Computed values

compound; symmetry; functional; result
NbVC2; P-6m2; DFT (PBE); net magnetization 0.17 μB per atom
GaScN2; Imma; SevenNet-l3i5 (machine-learned potential); V/N 10.8 Å3/atom